fluorite-type PtSn2
functional: phonons alone in PBEsol, at 300 K
electron MFP at 300 K: 13.4 nm